Simulation summary

HSE06 hybrid DFT run on CrV₃W (space group C2/m), (001) surface plane, 5.8-Å-thick slab finished: calculated E_gap = 0.0 eV
MS-PBEl run on Cu₄SSe₃Sn₂Te₄Zn₂ (space group Cm) finished: calculated E_gap = 0.0 eV
HSE06 hybrid DFT run on Ti2CoCu (space group Fm-3m), (110) surface, 6.3 Å film finished: calculated E_gap = 0.0 eV
HSE06 hybrid DFT run on CN₃Ti₃V (space group R3m), (11-20) surface plane, 7.4-Å-thick slab finished: calculated E_gap = 0.0 eV
DFT (PBEsol) run on AlRu₂Ti (space group P4/mmm), (110) surface plane, 8.5-Å-thick slab finished: calculated E_gap = 0.0 eV
PBEsol+DMFT run on Li₂Lu₃NaRh₃Sb₃ (space group Imm2) finished: calculated E_gap = 0.4 eV
HSE06 hybrid DFT run on BaGaIrSr (space group Cm) finished: calculated E_gap = 0.0 eV
r²SCAN+D3(BJ) run on MoNbS₃Se (space group P1) finished: calculated E_gap = 0.0 eV